Calculated properties

Task: estimate the r²SCAN on HSE06 geometries result for a Mg-on-Al substitution paired with a Cl-on-O substitution in sapphire (alumina) (charge +1, spin 1/2, about C1 symmetry, nucleus: Cl with 3 Al at 2.13 to 2.26 Å and 1 Mg at 2.32 Å, part of the defect, 2.75 Å from the atom with the most spin) (remark: this charge is never the stable one; the isotropic part lacks core polarization; in a test radical the isotropic part was over 25% off the all-electron value).
Answer: a_iso(³⁵Cl) -0.36 MHz and anisotropic ³⁵Cl hyperfine parameter b (A∥ = a + 2b) 1.81 MHz

Q: What does PBEsol on HSE06 geometries give for a Hf-on-Zr substitution paired with a Cl-on-O substitution in monoclinic zirconia (space group #14) (charge 0, spin 1/2, on the O site with 3 Zr at a mean 2.09 Å, about C1 symmetry, nucleus: Cl with 1 Hf at 2.42 Å, 2 Zr at 2.44 to 2.59 Å and 3 O at 2.65 to 2.70 Å, part of the defect, 2.44 Å from the atom with the most spin) (remark: the isotropic part lacks core polarization; in a test radical the isotropic part was over 25% off the all-electron value)?
A: The a_iso(³⁵Cl) is -2.10 MHz and the anisotropic ³⁵Cl hyperfine parameter b (A∥ = a + 2b) is 0.44 MHz.